a substitutional Ga impurity at a lattice site 1.4 Å beneath the (100) surface of Mo was studied in rev-vdW-DF2, where its Δz of Ga from the topmost clean-surface atoms (positive outward) equals -1.37 angstrom, its off-centre displacement of the gallium atom equals 0.13 angstrom, its nearest-neighbor Ga–Mo distance equals 2.72 angstrom, its net charge on gallium (Bader partitioning) equals -0.18 e and its maximum atomic displacement d_max in the host equals 0.53 angstrom.
Ga in place of one Si atom 0.5 Å below the Si-terminated tetragonal WSi2(112) surface was studied in rev-vdW-DF2, where its Δz of Ga from the topmost clean-surface atoms (positive outward) equals -0.26 angstrom, its off-centre displacement of the gallium atom equals 0.27 angstrom, its nearest-neighbor Ga–Si distance equals 2.51 angstrom, its nearest-neighbor Ga–W distance equals 2.67 angstrom, its net charge on gallium (Bader partitioning) equals 0.05 e and its maximum atomic displacement d_max in the host equals 0.21 angstrom.